| Formula | Symmetry | Theory | Remark | ΔH_mix relative to InSbSeTe2 (R3m) and GaSbSeTe2 (R3m) [meV/atom] |
|---|---|---|---|---|
| InGaSb2Se2Te4 | Pm, monoclinic | r2SCAN+D3(BJ) | doubtful: the cell and its end members may not have kept one structure | 14.94 |